Computed values

At the GGA-PBEsol level, Al1 As3 Ga5 P3 (Pmm2) shows an average volume per atom of 21 Å3/atom.